With PBEsol, we obtain for orthorhombic intermetallic AgCuAl2 [Pmm2] a N(E) within ~0.2 eV of EF of 0.192 states/eV per atom, an average Fermi velocity of 8.301 10⁵ m/s, an arithmetic mean of the Voigt and Reuss shear moduli of 45.13 GPa, a Hill Young's modulus EH of 119.8 GPa, a direction-averaged Drude plasma frequency of 5.947 eV and an orientation-averaged ρλ product of 15.68 10⁻¹⁶ Ω m².
Calculations on tetragonal calcium zinc germanide CaZnGe [P4/nmm] (using the CaZnSn cell parameters) with HSE06 yield a calculated band gap Eg of 0.0 eV.
With PET-MAD-S 1.6 (machine-learned potential), we obtain for trigonal W2TiSiC4 [P3m1] (biaxially strained by +2% in the (0001) plane) a strain energy per atom of 6.680 meV/atom and a mean biaxial stress (tension positive) of 4.339 GPa.
Calculations on Ba2PCl [R-3m] with PBEsol yield a formation energy per atom of -1.7 eV/atom.